Computed values

| Crystal | Case | Method | Remark | Result |
|---|---|---|---|---|
| H-terminated Si(110) (one H per top Si atom) with 0.8 H per nm² replaced by F | reaction H(surface) + 1/2 F2(g) → F(surface) + 1/2 H2(g), cell area 1.25 nm² | HSE06//r2SCAN+rVV10 | r2SCAN+rVV10 missed its lab check on metals | average ΔE of reaction over the coverage range from zero to the present coverage -3.73 eV |
| surface obtained from bare amorphous HfO2 by removing 10.0 O per nm² and filling the vacated sites with S | reaction O(surface) + 1/2 S2(g) → S(surface) + 1/2 O2(g), cell area 1.20 nm² | RPBE//r2SCAN+rVV10 | not checked against measurements; a rebuilt layer, which a real surface needn't reach; one patch of a glass that a learned potential made; the slab may be too thin | average ΔE of reaction over the coverage range from zero to the present coverage 2.13 eV |
| fluorinated monoclinic ZrO2(001) at 7.5 bridging F per square nanometre, following adsorption of 5.6 HF per square nanometre | reaction HF(g) → HF(surface, split or whole), cell area 1.07 nm² | RPBE//r2SCAN+rVV10 | not checked against measurements; a rebuilt layer, which a real surface needn't reach | average ΔE of reaction over the coverage range from zero to the present coverage -0.74 eV; mean energy of reaction for raising the coverage from 3.7 per nm² to this value -0.42 eV |
| initially bare Ru(0001), after adsorbing 1.3 F per nm² | reaction F(g) → F(surface), 0.76 nm² cell | RPBE//r2SCAN+rVV10 | r2SCAN+rVV10 missed its lab check | average ΔE of reaction over the coverage range from zero to the present coverage -3.72 eV |
| rearranged form of bare β-Ga2O3(010), after adsorbing 0.7 HCl per nm² | reaction HCl(g) → HCl(surface, split or whole), 1.37 nm² cell | RPBE//r2SCAN+rVV10 | not checked against measurements; a rebuilt layer, which a real surface needn't reach | average ΔE of reaction over the coverage range from zero to the present coverage -1.32 eV |
| Mo(110) precovered with 0.5 ML O in threefold hollow sites (2×1), with 14.3 Cl/nm² then adsorbed | reaction 1/2 Cl2(g) → Cl(surface), cell area 1.12 nm² | rev-vdW-DF2//r2SCAN+rVV10 | r2SCAN+rVV10 missed its lab check; a rebuilt layer, which a real surface needn't reach | average ΔE of reaction over the coverage range from zero to the present coverage -1.43 eV; mean energy of reaction for raising the coverage from 10.7 per nm² to this value -1.07 eV |
| rearranged form of bare β-Si3N4(0001), after replacing 2 N by 3 O at 0.7 places per nm² | reaction 2 N(surface) + 3 H2O(g) → 3 O(surface) + 2 NH3(g), cell area 1.50 nm² | RPBE//r2SCAN+rVV10 | not checked against measurements; its edge-sharing tetrahedra may be unusually reactive | average ΔE of reaction over the coverage range from zero to the present coverage -4.10 eV |
| initially bare Ir(111), after adsorbing 11.8 Cl per nm² | reaction 1/2 Cl2(g) → Cl(surface), 0.76 nm² cell | rev-vdW-DF2//r2SCAN+rVV10 | r2SCAN+rVV10 missed its lab check; a rebuilt layer, which a real surface needn't reach | average ΔE of reaction over the coverage range from zero to the present coverage -1.30 eV; mean energy of reaction for raising the coverage from 7.9 per nm² to this value -0.66 eV |
| H-adsorbed Cu(110) (θ = 11.2 H/nm², initially adsorbate-free surface) | reaction H(g) → H(surface), cell area 0.72 nm² | rev-vdW-DF2//r2SCAN+rVV10 | r2SCAN+rVV10 missed its lab check | average ΔE of reaction over the coverage range from zero to the present coverage -2.60 eV |
| otherwise clean, siloxane-terminated (0001) surface of α-quartz SiO2 at an adsorbed HF coverage of 7.0 nm⁻² | reaction HF(g) → HF(surface, split or whole), cell area 1.44 nm² | RPBE//r2SCAN+rVV10 | not checked against measurements; a rebuilt layer, which a real surface needn't reach | average ΔE of reaction over the coverage range from zero to the present coverage -0.92 eV; mean energy of reaction for raising the coverage from 4.9 per nm² to this value -0.43 eV |
| initially clean MgO(100) with 11.4 adsorbed HCl molecules per nm² | reaction HCl(g) → HCl(surface, split or whole), cell area 1.41 nm² | r2SCAN+rVV10 | not checked against measurements; a rebuilt layer, which a real surface needn't reach | average ΔE of reaction over the coverage range from zero to the present coverage -1.25 eV; mean energy of reaction for raising the coverage from 8.5 per nm² to this value -1.07 eV |
| NiAl (110) surface, bare before adsorption, with 4.3 × 10¹⁴ Cl atoms/cm² adsorbed | reaction 1/2 Cl2(g) → Cl(surface), cell area 0.92 nm² | rev-vdW-DF2//r2SCAN+rVV10 | r2SCAN+rVV10 missed its lab check | average ΔE of reaction over the coverage range from zero to the present coverage -1.92 eV; mean energy of reaction for raising the coverage from 1.1 per nm² to this value -1.94 eV |
| germanium (100) surface, initially bare with p(2×2) buckled dimers, with 6.3 × 10¹⁴ O atoms/cm² adsorbed | reaction 1/2 O2(g) → O(surface), cell area 1.28 nm² | rev-vdW-DF2//r2SCAN+rVV10 | r2SCAN+rVV10 missed its lab check on metals; a rebuilt layer, which a real surface needn't reach | average ΔE of reaction over the coverage range from zero to the present coverage -2.66 eV; mean energy of reaction for raising the coverage from 3.1 per nm² to this value -2.70 eV |
| initially bare Si0.5Ge0.5(100), with buckled dimers (p(2×2)), after adsorbing 3.3 F per nm² | reaction 1/2 F2(g) → F(surface), cell area 1.23 nm² | RPA@PBEsol//r2SCAN+rVV10 | r2SCAN+rVV10 missed its lab check on metals; one random arrangement of the alloy | average ΔE of reaction over the coverage range from zero to the present coverage -4.45 eV |
| hydroxylated α-Al2O3(0001) (15.3 nm⁻² bridging OH) with 15.3 nm⁻² of the OH exchanged for Cl | reaction OH(surface) + 1/2 Cl2(g) → Cl(surface) + 1/2 O2(g) + 1/2 H2(g), cell area 1.37 nm² | HSE06//r2SCAN+rVV10 | not checked against measurements; a rebuilt layer, which a real surface needn't reach | average ΔE of reaction over the coverage range from zero to the present coverage 2.12 eV |
| GaN(0001) surface with 3/4 ML NH2 and 1/4 ML NH3 atop Ga, after substitution of F for 2.9 NH2 per nm² | reaction NH2(surface) + HF(g) → F(surface) + NH3(g), cell area 1.05 nm² | HSE06//r2SCAN+rVV10 | not checked against measurements; the polar slab has an unscreened field | average ΔE of reaction over the coverage range from zero to the present coverage -1.21 eV; mean energy of reaction for raising the coverage from 1.0 per nm² to this value -1.14 eV |